DFT results

[DFT-HSE06] YSeO3F (P21/m): mean nearest-neighbour (NN) distance of yttrium for a coordination number of 7 = 2.292 angstrom
[r2SCAN+rVV10] ScHfIrCo (F-43m), neutral Ir-on-Hf antisite, 32-atom cell: density of states within about 0.4 eV of the Fermi energy = 0.405 states/eV per atom, electron spin polarization in an energy window around E_F = 30.16 %, total magnetization of the cell = 9.275 Bohr magnetons, largest atomic spin magnetic moment = 1.591 Bohr magnetons